First-principles data

With EAM (force field), we obtain for TiAl2 (Cmmm) (-3% biaxial strain in the (100) plane, other dimensions held) a lowest optical phonon at the zone centre (negative if imaginary) of 216.4 cm⁻¹.

Measurements on HfO2 (P21/c) find a thermal conductivity of 1.67 W/(m K) (monoclinic, 311 K). With r²SCAN, we obtain for monoclinic HfO2 (P21/c) a lowest optical phonon at the zone centre (negative if imaginary) of 112.8 cm⁻¹, a mean lattice thermal conductivity at 300 K of 12.44 W/(m K) and a mean lattice thermal conductivity at 300 K with a single isotope of each element of 12.48 W/(m K).

With MACE-MPA-0 (machine-learned potential), we obtain for Hf2SiC (P63/mmc, hexagonal) (in the Hf2SiN lattice) a lowest optical phonon at the zone centre (negative if imaginary) of 65.54 cm⁻¹.

Calculations on WC-type RuB ((11-20) in-plane biaxial strain of +3.6%) with PET-OMAD-S (machine-learned potential) yield a lowest optical phonon at the zone centre (negative if imaginary) of 440.5 cm⁻¹.

With r²SCAN, we obtain for Y2AlInO6 (Cm, monoclinic) ((100) in-plane biaxial strain of -1%) a lowest optical phonon at the zone centre (negative if imaginary) of 89.74 cm⁻¹.

With PBEsol, we obtain for Ga6N2P3As (P3m1, trigonal) ((0001) in-plane biaxial strain of +2%) a lowest optical phonon at the zone centre (negative if imaginary) of 43.39 cm⁻¹.

With PET-MAD-S 1.6 (machine-learned potential), we obtain for YCu3Ga2 (Cmmm, orthorhombic) a lowest optical phonon at the zone centre (negative if imaginary) of 73.69 cm⁻¹.

With r²SCAN, we obtain for BaRh3B2 (P6/mmm, hexagonal) a lowest optical phonon at the zone centre (negative if imaginary) of 83.74 cm⁻¹.

Calculations on ZnMoS4 (P2/c, monoclinic) with PET-MAD-S 1.6 (machine-learned potential) yield a lowest optical phonon at the zone centre (negative if imaginary) of 36.36 cm⁻¹.

With PBEsol, we obtain for MnPd5 (P-62m, hexagonal) (remark: not the ground state) a lowest optical phonon at the zone centre (negative if imaginary) of 102.5 cm⁻¹.

Calculations on Cd4S2SeTe (R3m, rhombohedral) (uniaxially strained by -0.75% along [1-100]) with PET-OMAD-S (machine-learned potential) yield a lowest optical phonon at the zone centre (negative if imaginary) of 24.35 cm⁻¹.

Calculations on Al2Ga2PAs3 (Pmm2, orthorhombic) with PBEsol yield a lowest optical phonon at the zone centre (negative if imaginary) of 66.45 cm⁻¹.

Calculations on MoNi2 (P6/mmm, hexagonal) with LDA yield a lowest optical phonon at the zone centre (negative if imaginary) of 107.1 cm⁻¹.

Calculations on rock-salt YN (Fm-3m) (+1.5% uniaxial strain along [001]) with optB88-vdW yield a lowest optical phonon at the zone centre (negative if imaginary) of 121.8 cm⁻¹.

Calculations on CrMn2Ga (Fm-3m, cubic) ((001) in-plane biaxial strain of +2.4%) with PET-OMat-S (machine-learned potential) yield a lowest optical phonon at the zone centre (negative if imaginary) of 135.1 cm⁻¹.

Calculations on BaSr2Cd2O5 (C2/m, monoclinic) with PBEsol yield a lowest optical phonon at the zone centre (negative if imaginary) of -52.39 cm⁻¹, a mean electronic relative permittivity of 4.883 and a long-wavelength refractive index (mean over directions) of 2.210.

Calculations on L12 CrPt3 with HSE06 yield a lowest optical phonon at the zone centre (negative if imaginary) of 124.4 cm⁻¹.

With r2SCAN+D3(BJ), we obtain for Zr2PbGeS6Se2 (Cm) (at 4.5 GPa) a lowest optical phonon at the zone centre (negative if imaginary) of 43.16 cm⁻¹.

Calculations on Rb2SeO2F4 (I4/m, tetragonal) (in the Rb2TeO2F4 lattice) with r2SCAN+D3(BJ) (remark: doubtful) yield a lowest optical phonon at the zone centre (negative if imaginary) of 15.95 cm⁻¹, a mean electronic relative permittivity of 2.097, a long-wavelength refractive index (mean over directions) of 1.448 and a birefringence (extraordinary less ordinary index) of 0.029.

Calculations on RhGeO4 (Cmmm) with MACE-MPA-0 (machine-learned potential) yield a lowest optical phonon at the zone centre (negative if imaginary) of 77.70 cm⁻¹.

Calculations on Al2Cu2S2TeSe (Cm, monoclinic) with MACE-MPA-0 (machine-learned potential) yield a lowest optical phonon at the zone centre (negative if imaginary) of 16.09 cm⁻¹.

With HSE06, we obtain for Zn2BC2 (I4/mmm, tetragonal) a lowest optical phonon at the zone centre (negative if imaginary) of 131.1 cm⁻¹.

With PBEsol, we obtain for ScNi4Ag (F-43m) (on the lattice of NdNi4Ag) a lowest optical phonon at the zone centre (negative if imaginary) of 112.2 cm⁻¹.

Calculations on ilmenite-type ZnTiO3 (R-3, rhombohedral) ((0001) in-plane biaxial strain of +2.4%) with r2SCAN+D3(BJ)-ATM yield a lowest optical phonon at the zone centre (negative if imaginary) of 131.8 cm⁻¹, a mean electronic relative permittivity of 5.391, a long-wavelength refractive index (mean over directions) of 2.322 and a birefringence (extraordinary less ordinary index) of -0.273.

Calculations on Ba2Ag2SeTeF2 (P4mm, tetragonal) ((100) in-plane biaxial strain of -1.5%) with PBEsol yield a lowest optical phonon at the zone centre (negative if imaginary) of 43.90 cm⁻¹.

Calculations on CrIr3 (Pm-3m, cubic) with vdW-DF yield a lowest optical phonon at the zone centre (negative if imaginary) of 113.8 cm⁻¹.

With r2SCAN+D3(BJ), we obtain for BeZn4STe4 (I-4, tetragonal) a lowest optical phonon at the zone centre (negative if imaginary) of 69.78 cm⁻¹, a mean electronic relative permittivity of 7.248, a long-wavelength refractive index (mean over directions) of 2.692 and a birefringence (extraordinary less ordinary index) of 0.013.

Calculations on NaAg2ScCl6 (R-3, rhombohedral) (under uniaxial strain of +2% in the [1-100] direction, other dimensions fixed) with r²SCAN yield a lowest optical phonon at the zone centre (negative if imaginary) of 31.80 cm⁻¹, a mean electronic relative permittivity of 3.398 and a long-wavelength refractive index (mean over directions) of 1.843.

Calculations on NbCr2C2 (R-3m, rhombohedral) (uniaxially strained by +1.5% along [1-100]) with SevenNet-l3i5 (machine-learned potential) yield a lowest optical phonon at the zone centre (negative if imaginary) of 139.2 cm⁻¹.

With HSE06, we obtain for fluorite-type AuIn2 (uniaxially strained by +1.5% along [110]) a lowest optical phonon at the zone centre (negative if imaginary) of 109.2 cm⁻¹.

Calculations on HfTe2 (R-3m, rhombohedral) with optB88-vdW yield a lowest optical phonon at the zone centre (negative if imaginary) of 18.12 cm⁻¹.

With CHGNet 0.3.0 (machine-learned potential), we obtain for WNi4 (I4/m, tetragonal) a lowest optical phonon at the zone centre (negative if imaginary) of 112.4 cm⁻¹.